Within LDA, a S-for-Se substitution (site 1 of 2) in monoclinic Tl₂Hg₃Se₄ in C2/c, monoclinic (1/16 substitution) (remark: doubtful: it includes the strain energy of another functional's geometry) is found to have a substitution energy of -0.19 eV.
A Bi-for-Ti substitution in L12 TiAl₃ in Pm3̄m, cubic (1/8 substitution) was studied in r²SCAN+SOC, where its density of states within about 0.4 eV of the Fermi level equals 0.521 states/eV per atom.
Within N12, the (100) face of monoclinic Mn₃Ga₂Al₂ in C2/m, monoclinic (4.0 Å thin film) is found to have a density of states within about 0.2 eV of the Fermi level of 0.964 states/eV per atom, a spin polarisation near the Fermi level of -16.44 % and a largest spin moment on one atom of 2.950 μB.
The (001) face of orthorhombic Ti₂TaSi₆ in C222, orthorhombic (19.6 Å thin film) was studied in GGA-PBEsol, where its work function equals 3.89 eV.
Within PET-OMat-S (machine-learned potential), the (100) face of orthorhombic KH₂MnPO₅ in Pmn2₁, orthorhombic (11.3 Å thin film) (remark: not the ground state) is found to have a surface energy of 0.41 J/m2.
Within mBEEF, BeHg3TeS3 in Amm2 is found to have a formation energy of -0.31 eV/atom.
Within HSE, a film, in (110) orientation, of CaMgY₂ (≈8-Å-thick layer with the outermost Ca substituted by Sr, indices in the ordered crystal's lattice basis) is found to have a work function of 2.87 eV.
Ag substituting for Zn in TiAuZnGa in Pmmm (1 in 8) was studied in GGA-PBEsol, where its density of states within about 0.4 eV of the Fermi level equals 0.626 states/eV per atom.
A neutral In-on-Ag antisite in Ca2AgIn in Fm-3m (32-atom cell) was studied in r²SCAN, where its mean outward shift of the defect site's first shell of neighbours equals 0.055 Å and its largest shift of a host atom equals 0.055 Å.
An As-for-Si substitution (site 3 of 3) in orthorhombic Ti₁₃Si₃ in Pmm2, orthorhombic (1/6 substitution) was studied in GGA-PBEsol (remark: doubtful: the cell may not be fully relaxed), where its density of states within about 0.4 eV of the Fermi level equals 1.121 states/eV per atom.
Within r²SCAN+SOC, the (110) face of orthorhombic CdZnSSe in Pmn2₁, orthorhombic (14.0 Å thin film) (remark: doubtful: it includes the strain energy of another functional's geometry) is found to have a surface energy of 0.39 J/m2.
Within HSE, Mg2ZnNiO4 in Cmmm (remark: not the ground state) is found to have a formation energy of -2.13 eV/atom.
hexagonal Ti₄InSnC₂ in P6̄m2, hexagonal was studied in GGA-PBEsol, where its elastic constant C33 equals 269.2 GPa, its elastic constant C44 equals 100.6 GPa, its Poisson's ratio (Hill average) equals 0.206, its longitudinal speed of sound in a polycrystal equals 6.663 km/s, its transverse speed of sound in a polycrystal equals 4.055 km/s and its elastic Debye temperature equals 545.5 K.
W3SeS in Cmcm was studied in HISS, where its density of states within about 0.4 eV of the Fermi level equals 0.568 states/eV per atom.
The (110) surface of Ta2NbWC4 in P4mm (4.4 Å film) was studied in PBEsol+DMFT, where its largest lasting moment of a d shell in the paramagnet equals 0.027 μB, its largest instantaneous moment of a d shell equals 1.667 μB and its mass enhancement of the quasiparticles equals 1.020.
A neutral W-on-Te antisite in a sheet of WSTe (supercell size: 48 atoms) was studied in EV93 (remark: doubtful), where its calculated widest gap near the Fermi level equals 0.786 eV.